Formula & System & Functional & Remark & Absolute IR intensity A per cell (E-field perpendicular to the surface) [km/mol] \\
\hline
amorphous SiO2 with 4.1 OH per nm² & band of the scissor of CH2 bonded to two C (mixed with the antisymmetric deformation of CH3 bonded to C; one mode per cell) at the reacting site after the step O-H* + O-Si(nPr)Cl2* → (O)2Si(nPr)Cl* + HCl (earlier: Si(nPr)Cl3 binds at O-H and loses Cl as HCl), 1.5 nm² cell & GGA-PBEsol & not checked against measurements; one small patch, and a learned potential made the glass; the product may have lower forms & 0.6 \\